1L-WS₂, one impact of a neutral 5 eV H atom, normal incidence, impact line 0.49 Å from a top S atom and 1.42 Å from a W atom 1.6 Å below the top, slab at 0 K, at peak force on the projectile | r2SCAN+rVV10 on r2SCAN geometries (remark: not checked against measurements; one trajectory, not a mean) | potential energy change ΔE_pot from the resting slab and far-off projectile 3.50 eV